Simulation summary

| Crystal | Symmetry | Case | Theory | Remark | Result |
|---|---|---|---|---|---|
| trigonal InAl2Sb3 | No. 156 | - | BLYP+D3 | - | bulk modulus B 46 GPa |
| rhombohedral ordered InGa0.5Al0.5S3 | No. 146 | - | RPBE | - | me* 0.08 m_0 |
| hexagonal TaWCo6 | No. 187 | -2.4% (11-20) biaxial strain | EAM (force field) | - | strain energy -3.515 meV atom⁻¹; avg. in-plane stress (+ = tension) -1.577 GPa |
| monoclinic ordered Hf0.75Zr0.25S2 | No. 10 | - | PBE+D3(BJ) | doubtful | me* 0.56 m_0 |
| smithsonite (ZnCO3) | R-3c | +3% biaxial strain in the (10-10) plane, other dimensions held | mBJ | - | calculated minimum direct energy gap 6.588 eV |
| MgTe | Fm-3m | +0.5% biaxial strain in the (001) plane | PET-OMAD-S+D3(BJ) (machine-learned potential) | - | strain energy 0.485 meV atom⁻¹; avg. in-plane stress (+ = tension) 0.620 GPa |
| Hg2ZnN2 | I4/mmm | on the lattice of Cd2ZnN2 | PBEsol | - | mean nearest-neighbour (NN) spacing 2.062 Å; Hg-site bond length averaged over the 5 nearest neighbours 2.422 Å |
| Pb2ZrTiO6 | P4mm | +0.8% uniaxial strain along [100] | PBEsol | - | lattice constant c 4.243 Å; calculated density 7.951 g/cm³; mean nearest-neighbour (NN) spacing 2.041 Å; d_min(Ti–first shell) 1.759 Å; longest Ti–neighbour distance in the first coordination sphere 1.968 Å; mean transverse strain ε_trans -0.297 % |